Calculated properties

r2SCAN on r2SCAN+rVV10 geometries gives intact adsorbed HfCp(NMe2)3 on fluorinated monoclinic HfO2(-111), with 18.3 F per nm² (coverage 0.76 per nm²) (remark: the surface is metastable, as it has a lower form; a bond of the surface opens) a ΔVL on adsorption with respect to the adsorbate-free substrate of -2.11 eV.